DFT results

Compound & Symmetry & Case & Method & Remark & Result \\
\hline
SnSi$_{3}$ & Imm2 & (010) face, 6.6 Å film with H-terminated surfaces & GGA-PBEsol & - & VBM depth below vacuum 4.43 eV \\
Zn$_{2}$NbMg & P4/mmm & neutral Zn monovacancy, vs. pure elements, 32 atoms/cell & vdW-DF-cx & doubtful: it includes the strain energy of another functional's geometry & formation energy E$_{f}$ 1.54 eV \\
SnNiPdTi & F$\bar{4}$3m & neutral Pd monovacancy, 32-atom host supercell & PBEsol+DMFT & - & largest lasting magnetic moment of any d shell in the paramagnetic regime 0.156 Bohr magnetons; max. d-shell μ$_{inst}$ 1.647 Bohr magnetons \\
FeCd$_{4}$OSe$_{4}$ & I$\bar{4}$ & (100) face, 18.1 Å thick film & HSE & doubtful: it includes the strain energy of another functional's geometry & specific surface energy 0.62 J/m^2 \\
Mn$_{4}$TaHf$_{3}$ & P4/mmm & substitutional Nb impurity at the Ta site, substituted fraction x = 1/4 & r²SCAN & - & spin polarization near the Fermi level -58.88 % \\
La2BiO2 & I4/mmm & Ta substituting for Bi, 1 in 5 & r2SCAN+SOC & - & electronic density of states near the Fermi level (within about 0.4 eV) 0.350 states/eV per atom \\
IrV$_{11}$ & Immm & (001) face, 18.7 Å thick film & r2SCAN+SOC & - & workfunction 4.85 eV \\
BiY$_{6}$Se$_{5}$ & C2/m & neutral Se monovacancy (site 1 of 3), 36-atom host supercell & HSE & - & electronic density of states near the Fermi level (within about 0.4 eV) 0.411 states/eV per atom \\
BaI4 & P-1 & (100) surface, 11.5 Å film & HSE12 & doubtful: it includes the strain energy of another functional's geometry & specific surface energy 0.12 J/m^2 \\
Ni$_{2}$ZrMg & Amm2 & (010) face, 10.1 Å thick film & GGA-PBEsol & - & electronic density of states near the Fermi level (within about 0.2 eV) 0.815 states/eV per atom \\
Zn$_{3}$CdMgTe$_{5}$ & Cm & - & r2SCAN+rVV10+SOC & - & effective mass of electrons 0.12 m0 \\
Co$_{7}$Ti$_{4}$Ge$_{6}$ & Im$\bar{3}$m & - & SG4 & - & electronic density of states near the Fermi level (within about 0.4 eV) 0.770 states/eV per atom \\
FeInBi$_{2}$O$_{6}$ & R3 & - & r²SCAN & - & maximum spin magnetic moment on a single atom 4.087 Bohr magnetons \\
Ba2LaRuO6 & R-3 & Nb substituting for Ba, 1 in 8 & HLE16 & not the ground state & net spin magnetisation per cell 9.001 Bohr magnetons; maximum spin magnetic moment on a single atom 1.871 Bohr magnetons \\
InCuCa & P$\bar{6}$2m & (10$\bar{1}$0) face, 19.1 Å thick film & LDA & doubtful: it includes the strain energy of another functional's geometry & specific surface energy 1.04 J/m^2 \\
ZrTeS$_{4}$ & - & neutral Te monovacancy in a sheet, vs. pure elements, 36 atoms/cell & TM & doubtful: it includes the strain energy of another functional's geometry & formation energy E$_{f}$ 3.32 eV \\
AlAu & P$\bar{6}$m2 & substitutional Ge impurity at the Al site, substituted fraction x = 1/12 & r2SCAN+SOC & - & electronic density of states near the Fermi level (within about 0.4 eV) 0.268 states/eV per atom \\
Ba3SnCl2 & Immm & - & r²SCAN & - & ΔH$_{f}$ -1.78 eV per atom \\
Sr$_{5}$N$_{2}$S$_{2}$ & C2/m & (110) face, 13.4 Å thick film & r2SCAN+D3(BJ)+SOC & doubtful: it includes the strain energy of another functional's geometry & specific surface energy 0.83 J/m^2 \\
NiRh$_{4}$Ca$_{2}$B$_{4}$ & Fmmm & substitutional Au impurity at the Rh site (site 1 of 2), substituted fraction x = 1/12 & LDA & doubtful: it includes the strain energy of another functional's geometry & energy of substitution 1.69 eV \\
RuCrNb$_{2}$N$_{2}$ & P4mm & - & r²SCAN & - & electronic density of states near the Fermi level (within about 0.2 eV) 0.629 states/eV per atom \\
Ge$_{2}$BiSbTe$_{6}$ & Cm & - & GGA-PBEsol & - & D$_{calc}$ 7.010 g/cm3; average nearest-neighbor distance 2.963 Å; cell parameter a 23.33 Å; b-axis length 4.158 Å; lattice constant c 6.064 Å; conventional-cell β 90.20 ° \\
TiTa3Co8 & P-4m2 & neutral Ta vacancy (next to 12 Co and 4 Ta), 24-atom cell, from the pure elements & r2SCAN+rVV10 & doubtful: it includes the strain energy of another functional's geometry & formation energy E$_{f}$ 2.64 eV \\
lithium niobite (LiNbO$_{2}$) & - & substitutional Pt impurity at the Li site, substituted fraction x = 1/8 & HSE & - & computed maximum bandgap in the neighbourhood of the Fermi energy 1.954 eV; computed energy gap between occupied and unoccupied states 0.000 eV \\
Cu$_{5}$Mg & C2/m & - & r2SCAN+D3(BJ)-ATM & - & computed energy band gap 0.00 eV \\
GaCo$_{2}$Y$_{2}$ & C2/c & - & GGA-PBEsol & - & bulk modulus 100 GPa \\
In$_{2}$Ag$_{3}$Au$_{3}$ & P3m1 & (11$\bar{2}$0) face, 7.4 Å thick film & HISS & - & computed energy band gap 0.00 eV \\
Sc3Rh2Al & P4/mmm & (110) surface, 4.6 Å film & r²SCAN & - & average nearest-neighbor distance 2.656 Å; slab thickness d between the centres of the outermost atoms 2.462 Å; shortest interatomic distance d$_{min}$ 2.600 Å \\
ZnSr$_{2}$Ba & P4mm & neutral antisite Ba on the Sr sublattice (12-fold site), vs. pure elements, 32 atoms/cell & GGA-PBEsol & - & formation energy E$_{f}$ 0.06 eV \\
Zn$_{5}$HgS$_{3}$Se$_{3}$ & Pm & substitutional Cl impurity at the S site (next to 2 Hg and 2 Zn), substituted fraction x = 1/6 & vdW-DF2 & - & energy of substitution 0.09 eV \\
Zn$_{5}$Ag$_{2}$Ni & I4/mmm & - & GGA-PBEsol & - & softest optical mode frequency at q = 0 (negative if unstable) 72.13 cm⁻¹ \\
GaPt$_{3}$Fe & C2/c & (100) face, 8.7 Å thick film & HSE & doubtful: it includes the strain energy of another functional's geometry & specific surface energy 1.55 J/m^2 \\